Simulation summary

Crystal & Symmetry & Functional & Result \\
\hline
CsLaTi2S6 & P-6m2 & GGA-PBEsol & formation energy -1.45 eV/atom \\
strontium nitride fluoride (Sr2NF) & No. 166 & GGA-PBE & lattice constant a 3.795 Å; lattice constant c 18.74 Å; density 4.440 g/cm³; mean distance to the nearest neighbour 2.641 Å \\